DFT results

* Bi₃SbO₂Se₄ (Cm): evGW@r2SCAN computed E_g (direct) 1.774 eV